Calculated properties

* tetragonal InNi6Ti in P4/mmm: r2SCAN meta-GGA mean Bader effective charge Q_B of Ti 1.46 e, mean Bader effective charge Q_B of Ni -0.33 e, mean Bader effective charge Q_B of In 0.54 e
* triclinic AuPtF6 in P-1: r2SCAN meta-GGA Pugh ratio (K/G) 3.03, longitudinal sound velocity 2.64 km/s, v_t 1.26 km/s, average acoustic velocity 1.42 km/s, T_Debye 176 K, κ_min 0.50 W m⁻¹ K⁻¹
* orthorhombic Ga2RuY in Pnma: r2SCAN meta-GGA L* 76, redness (a*) 0.00, colour coordinate b* 1, chroma (C*_ab) 1
* rhombohedral CrGa3Mg2S8 in R-3m: r²SCAN shifted to the HSE06 gap n_⊥c (λ = 589 nm) 2.66, index of refraction for c-polarized light (589 nm) 2.74
* orthorhombic Pd3Mg2Si in Cmmm: r2SCAN meta-GGA average volume per atom 15.0 A^3/atom
* monoclinic Pd4VZr2As4 in Pm: r2SCAN meta-GGA average Bader volume per Zr atom 13.8 Å^3, average Bader volume per V atom 11.4 Å^3, average Bader volume per Pd atom 18.0 Å^3, average Bader volume per As atom 20.4 Å^3
* cubic Ni6Nd3Si2 in Im-3m: r2SCAN meta-GGA bulk modulus B 114 GPa
* monoclinic YCaF5 in C2/c: r2SCAN meta-GGA electric field gradient (EFG) V_zz at calcium nuclei 2.26 ×10²¹ V/m², EFG asymmetry (Ca) 0.05, Ca quadrupolar coupling constant C_Q (absolute value) 2.23 MHz, highest nuclear quadrupole resonance frequency of calcium 0.478 MHz, electric field gradient (EFG) V_zz at yttrium nuclei 6.21 ×10²¹ V/m², EFG asymmetry (Y) 0.19
* TaIrAl in I4mm: r2SCAN meta-GGA ε″ (interband, 0.5 eV) 24, ε″ (interband, 0.75 eV) 27, ε″ (interband, 1 eV) 19, ε″ (interband, 1.25 eV) 9.7, ε″ (interband, 1.5 eV) 17, ε″ (interband, 2 eV) 21
* tetragonal Al4MnHgSe8 in P-4: HSE06 hybrid DFT calculated smallest direct band-gap energy E_g,dir 2.71 eV, calculated band gap in the presence of spin-orbit coupling 2.64 eV
* rhombohedral ErTb3K4S8 in R-3m: r²SCAN+rVV10 shifted to the HSE06 gap n_⊥c (λ = 589 nm) 2.31, index of refraction for c-polarized light (589 nm) 2.17
* orthorhombic CoFeTa in Imma: r2SCAN meta-GGA N(E_F) including spin-orbit coupling 1.09 per eV per atom, E_coh (SOC) 5.68 eV per atom